First-principles data

Q: What does r2SCAN meta-GGA give for tetragonal Al$_{2}$IrO$_{6}$ (#136)?
A: The −Re(ε)/Im(ε) at a wavelength of 633 nm is 0.00, the reflectivity at 633 nm is 44 %, the average interband ε$_{2}$ from 800 to 2500 nm is 9.9, the average C$_{abs}$/V of a small sphere in water (λ = 700–1350 nm) is 6.2 μm² per μm³ and the average C$_{abs}$/V of a small sphere in water (λ = 400–700 nm) is 34.7 μm² per μm³.